wurtzite GaN [P63mc], Co on Ga's site, charge +2 by DFT-PBEsol (remark: from a small supercell, whose images affect the defect strongly) -> on-site force constant of Co along the softest direction 22.9 eV/Å², middle eigenvalue of the on-site force-constant matrix of Co 23.2 eV/Å², maximum principal value of the onsite force-constant tensor Φ_ii of the cobalt atom 23.2 eV/Å²